DFT results

Compound, Functional, Remark, Segregation energy from the same defect in bulk TaN (negative if bound) [eV]
diffusion of the pair of substitutional Si and a vacancy on Ta sites along the (11-21) twin boundary in WC-type TaN, RPBE, not checked against measurements; not relaxed in its magnetic state, -2.62